Simulation summary

Ta₃FeRu₂ (Cmmm, #65) was studied in DFT-r2SCAN, where its free-carrier plasma frequency equals 4.22 eV, its RMS Fermi velocity equals 4.76 ×10⁵ m/s, its ρλ equals 14.2 ×10⁻¹⁶ Ω m², its minimum plasma energy ħω_p equals 3.20 eV, its largest principal value of ωp equals 4.72 eV and its resistivity scaling figure of merit ρλ for the best axis equals 11.7 ×10⁻¹⁶ Ω m². Within DFT-HSE06, Mn2AlO4 (Pnma) is found to have a theoretical VBM–CBM gap of 1.8 eV. Within r2SCAN+rVV10, Rb2Ag2NpS4 (C2/m) is found to have a b-axis electron effective mass of 4.7 mₑ, a mn* at 7° to the bc-plane normal of 8.5 mₑ and a conduction-band effective mass at 7° from the c axis of 27 mₑ. Within DFT-r2SCAN, MnPd₄Pt (P2/m, #10) is found to have a maximum integrated spin magnetization within an atomic sphere of 4.13 μB. BaCoSn₃ (I4mm, #107) was studied in DFT-r2SCAN, where its PDOS(EF) of barium 5d orbitals per eV per atom of Ba equals 0.21, its PDOS(EF) of cobalt 3d orbitals per eV per atom of Co equals 0.96, its PDOS(EF) of tin 5s orbitals per eV per atom of Sn equals 0.050 and its PDOS(EF) of tin 5p orbitals per eV per atom of Sn equals 0.23. ScHfZr₄Ge₄ (P4/m, #83) was studied in DFT-r2SCAN, where its μ0M equals 0.052 T and its DOS spin polarization at EF equals 12 %. Within DFT-r2SCAN, Nb6GaSn (Amm2) is found to have a ρλ product along the least favorable axis of 31.3 ×10⁻¹⁶ Ω m². Cs2NaLi2I5 (C2/m) was studied in r2SCAN+rVV10, where its energy above the convex hull equals 0.0 meV atom⁻¹, its E_coh per atom equals 2.89 eV per atom, its density ρ equals 3.99 g/cc and its spin-orbit-corrected formation energy per atom equals -1.557 eV per atom.